First-principles data

NiPtCu₂ (space group I4/mmm) was studied in PW91, where its calculated energy band gap equals 0.00 eV.
YSe (space group Fm3̄m) (with the lattice vectors of YS) was studied in AM05, where its calculated energy band gap equals 0.00 eV. Experimentally, unstrained YSe (Fm-3m) has a band gap of 0 eV (a metal, no gap).
2H-SiC (space group P63mc) (+2.4% uniaxial strain along [0001]) was studied in GFN1-xTB (tight binding), where its calculated energy band gap equals 2.53 eV. Experiment gives unstrained SiC (2H, P63mc) a band gap of 3.3 eV (indirect).
Within B3LYP, cadmoselite (CdSe) is found to have a calculated energy band gap of 1.86 eV. In experiments on CdSe (P63mc), the band gap is 1.8 eV (hexagonal).